Computed values

Crystal, Space group, Method, Result
La4AlGe, F-43m, r²SCAN, quadrupole coupling size (Ge) 30.0 MHz; highest NQR line (Ge) 4.99 MHz
Zn₃PdMg, P2₁/m, r²SCAN, quadrupole coupling size (Pd) 32.9 MHz; highest NQR line (Pd) 9.22 MHz
VNbCP, P6̄m2, r²SCAN, quadrupole coupling size (V) 0.100 MHz; highest NQR line (V) 0.022 MHz; field gradient Vzz (C) 0.46 ×10²¹ V/m²; field gradient's asymmetry (C) 0.00
Ru₂Sc₃Ge, P4/mmm, r²SCAN, quadrupole coupling size (Ge) 11.4 MHz; highest NQR line (Ge) 1.90 MHz
GaCu₂Ba₂F₁₂, P1̄, r²SCAN, quadrupole coupling size (Cu) 40.2 MHz; highest NQR line (Cu) 20.2 MHz; field gradient Vzz (Ga) -5.44 ×10²¹ V/m²; field gradient's asymmetry (Ga) 0.15; quadrupole coupling size (Ga) 22.5 MHz; highest NQR line (Ga) 11.3 MHz
Mg2Ir2Ge, P4/mbm, r²SCAN, quadrupole coupling size (Ge) 87.6 MHz; highest NQR line (Ge) 14.6 MHz
PdLa₄Ge, Pmmn, r²SCAN, quadrupole coupling size (Ge) 18.3 MHz; highest NQR line (Ge) 2.88 MHz
hexagonal EuO₃H₃, -, r²SCAN, quadrupole coupling size (H) 0.314 MHz; highest NQR line (H) 0.236 MHz
Ca₂LaCBi, P4/mmm, r2SCAN+rVV10, quadrupole coupling size (La) 168 MHz; highest NQR line (La) 36.0 MHz; field gradient Vzz (C) -0.57 ×10²¹ V/m²; field gradient's asymmetry (C) 0.00; field gradient Vzz (Bi) 1.77 ×10²¹ V/m²; field gradient's asymmetry (Bi) 0.00
AlTi₂C, R3̄m, r²SCAN, quadrupole coupling size (Al) 17.2 MHz; highest NQR line (Al) 5.16 MHz; field gradient Vzz (C) 0.18 ×10²¹ V/m²; field gradient's asymmetry (C) 0.00
WAlScO₆, P3̄1c, r²SCAN, quadrupole coupling size (Al) 0.018 MHz; highest NQR line (Al) 0.006 MHz; field gradient Vzz (W) 13.5 ×10²¹ V/m²; field gradient's asymmetry (W) 0.00; field gradient Vzz (O) -2.06 ×10²¹ V/m²; field gradient's asymmetry (O) 0.56
Rh₂NaGeAs, I4mm, r²SCAN, quadrupole coupling size (As) 29.1 MHz; highest NQR line (As) 14.6 MHz
GaNbPd₂, P4/mmm, r²SCAN, quadrupole coupling size (Nb) 16.0 MHz; highest NQR line (Nb) 2.66 MHz; field gradient Vzz (Ga) -2.05 ×10²¹ V/m²; field gradient's asymmetry (Ga) 0.00; quadrupole coupling size (Ga) 8.50 MHz; highest NQR line (Ga) 4.25 MHz
CoLaB₅O₁₀, P2₁/c, r2SCAN+U, quadrupole coupling size (Co) 74.2 MHz; highest NQR line (Co) 14.4 MHz
TaHPo₂, R3m, r2SCAN+rVV10, quadrupole coupling size (H) 0.030 MHz; highest NQR line (H) 0.022 MHz
GaNi₃Mg₂, R3̄m, r²SCAN, quadrupole coupling size (Ni) 18.6 MHz; highest NQR line (Ni) 9.55 MHz; field gradient Vzz (Ga) -11.0 ×10²¹ V/m²; field gradient's asymmetry (Ga) 0.00; quadrupole coupling size (Ga) 45.6 MHz; highest NQR line (Ga) 22.8 MHz